Computed values

GGA-PBEsol gives PbVCO (space group P3m1) (+1.5% shear strain between [1-100] and [0001]) a total density of states (TDOS) at EF of 0.200 states/eV per atom, a mean Fermi velocity ⟨vF⟩ of 5.227 10⁵ m/s, an energy relative to the unstrained structure of 0.072 meV atom⁻¹ and a shear stress τ of 0.099 GPa.
PBE+D3(BJ) predicts that MoS₂Se₂Ta (space group P3m1) has a total density of states (TDOS) at EF of 0.493 states/eV per atom.
GGA-PBE gives a sheet of V2O2ClBr a total density of states (TDOS) at EF of 0.859 states/eV per atom, a spin polarization ratio near the Fermi energy of 100 % and a largest local magnetic moment (spin contribution) of 1.856 μ_B.
rev-vdW-DF2 predicts that CCr₂MoN₂ (space group Amm2) (at 2 GPa) has a total density of states (TDOS) at EF of 0.575 states/eV per atom.
LDA gives C₂NbTa (space group P6̄m2) (+2.25% biaxial strain in the (10-10) plane) a total density of states (TDOS) at EF of 0.828 states/eV per atom and a mean Fermi velocity ⟨vF⟩ of 3.623 10⁵ m/s.
LDA predicts that SiTe₂Ti (space group Pmm2) has a total density of states (TDOS) at EF of 0.526 states/eV per atom.
r²SCAN gives H₄HfZr (space group C2/m) a total density of states (TDOS) at EF of 0.170 states/eV per atom.
r²SCAN predicts that tetragonal BaNi2As2 (space group I4/mmm) (+2% uniaxial strain along [001]) has a total density of states (TDOS) at EF of 0.747 states/eV per atom.
LDA gives Si2CGe (space group R3m) (-1.5% uniaxial strain along [0001]) a total density of states (TDOS) at EF of 0.186 states/eV per atom, a mean Fermi velocity ⟨vF⟩ of 7.290 10⁵ m/s, an energy relative to the unstrained structure of 1.723 meV atom⁻¹ and an axial stress under uniaxial loading (tensile positive) of -2.673 GPa.
GGA-PBEsol gives C₂HfTa (space group R3̄m) (on the lattice of TiTaC2) a total density of states (TDOS) at EF of 0.258 states/eV per atom and a mean Fermi velocity ⟨vF⟩ of 8.441 10⁵ m/s.
GGA-PBEsol gives V2CO (space group R-3m) (at 6 GPa) a total density of states (TDOS) at EF of 0.500 states/eV per atom and a mean Fermi velocity ⟨vF⟩ of 4.386 10⁵ m/s.
RPBE gives HfSnS2Se2 (space group P2/m) (+1% biaxial strain in the (100) plane, other dimensions held) a total density of states (TDOS) at EF of 0.124 states/eV per atom.
r²SCAN gives CuZnAlP2 (space group Pmmm) (on the lattice of CuZnAlAs2) a total density of states (TDOS) at EF of 0.435 states/eV per atom.
GGA-PBE predicts that GeInGaSe4 (space group I-4m2) (on the lattice of GeBiGaSe4) has a total density of states (TDOS) at EF of 0.410 states/eV per atom.
r²SCAN predicts that FeNbSe4 (space group Cm) has a total density of states (TDOS) at EF of 0.240 states/eV per atom.
LDA gives CSi₃ (space group P4̄m2) (at 9 GPa) a total density of states (TDOS) at EF of 0.151 states/eV per atom and a mean Fermi velocity ⟨vF⟩ of 3.698 10⁵ m/s.
rVV10 predicts that BGa₂Ni₆ (space group P6̄2m) has a total density of states (TDOS) at EF of 0.670 states/eV per atom.
GGA-PBEsol gives O₄TiW (space group Cmmm) (+2% biaxial strain in the (010) plane) a total density of states (TDOS) at EF of 0.690 states/eV per atom.
r²SCAN+rVV10 gives MoNbSSe₃ (space group P3m1) (+1.5% biaxial strain in the (0001) plane) a total density of states (TDOS) at EF of 0.496 states/eV per atom.
GGA-PBE gives PdAuSn8 (space group C222) (remark: doubtful) a total density of states (TDOS) at EF of 0.445 states/eV per atom.
r²SCAN predicts that RuSi₂ (space group Fm3̄m) (on the lattice of CoSi2) has a total density of states (TDOS) at EF of 0.628 states/eV per atom.
r²SCAN predicts that face-centered cubic Ag has a total density of states (TDOS) at EF of 0.262 states/eV per atom and a mean Fermi velocity ⟨vF⟩ of 14.70 10⁵ m/s.
optB88-vdW predicts that PtSeTe (space group P3m1) (at 3 GPa) has a total density of states (TDOS) at EF of 0.346 states/eV per atom.
GGA-PBE gives AsInNi₂ (space group Pmn2₁) a total density of states (TDOS) at EF of 0.371 states/eV per atom.